{"compound": "gahnite (zinc aluminate)", "system": "arsenic replacing aluminum (As_Al), substitution level 1/16", "method": "r²SCAN+rVV10", "substitution energy E_sub [eV]": 7.48}